According to rev-vdW-DF2, SiH3Br adsorbed on Si-terminated tetragonal MoSi2(112) has a zero-point energy change on adsorption of 0.02 eV, a net Bader charge on the adsorbate of 0.01 e, a work function change on adsorption (one adsorbate per 1.24 nm²) of -0.29 eV and a highest harmonic wavenumber of the adsorbate of 2197 cm-1.